Simulation summary

Crystal & Symmetry & System & Theory & Remark & Result \\
\hline
Hf$_2$WTiO$_8$ & Cmmm & $\mathrm{Ta_{Hf}}$, on 1 of 4 sublattice sites & LDA & doubtful: the cells may differ in a second way, such as a distortion that only some of them made, so their differences needn't come from the stated change & mean distance between the dopant and its 6 nearest neighbours 1.983 Å \\
Sn$_3$PbSe$_4$ & Pm$\bar{3}$m & $\mathrm{Ge_{Pb}}$, on 1 of 4 sublattice sites & r²SCAN & doubtful: the cell's symmetry or starting geometry may have kept it from a lower structure & mean distance between the dopant and its 6 nearest neighbours 2.895 Å \\
CsRbAgSbCl$_6$ & F$\bar{4}$3m & $\mathrm{Zn_{Sb}}$, on 1 of 4 sublattice sites & r²SCAN & doubtful: the cell's symmetry or starting geometry may have kept it from a lower structure & mean distance between the dopant and its 6 nearest neighbours 2.500 Å \\
WMoN2 & P3m1 & In substituting for Mo (site 2 of 2), 25% In & PBE & - & mean distance between the dopant and its 6 nearest neighbours 2.685 Å; volume change per atom 6.774 % \\
CaGe2 & P-3m1 & Ti substituting for Ca, 1 in 9 & PBE & - & mean distance between the dopant and its 6 nearest neighbours 2.773 Å; volume change per atom -2.019 % \\
YSc$_2$AlN$_4$ & C2 & $\mathrm{Ge_{Al}}$ (site 2 of 2), doped with 16.7% germanium & PBEsol & - & mean distance between the dopant and its 6 nearest neighbours 2.173 Å \\
LiRuF$_6$ & R$\bar{3}$ & $\mathrm{Ir_{Ru}}$, on 1 of 4 sublattice sites & PBE & - & mean distance between the dopant and its 6 nearest neighbours 1.914 Å \\
TiSe$_2$O$_6$ & P2$_1$/c & $\mathrm{Sb_{Ti}}$, on 1 of 4 sublattice sites & PBE & - & mean distance between the dopant and its 6 nearest neighbours 2.157 Å; volume change per atom 8.463 % \\